[PBE+D3] GaPO4 (gallium phosphate) [I-4, tetragonal]: m_e* = 0.57 m_e
[PBEsol] In3AlAs4 [R3m], -2.4% biaxial strain in the (0001) plane: strain component in the direction normal to (0001) = 1.473 %